Computed values

a restructured surface of fluorine-containing amorphous SiO2 following uptake of 4.1 HF per nm² (1.45 nm² cell) was studied in HSE06//r2SCAN+rVV10 (remark: a rebuilt layer, which a real surface needn't reach; one patch of a glass that a learned potential made), where its lowest unoccupied level of the slab's upper half (relative to vacuum) equals -2.27 eV.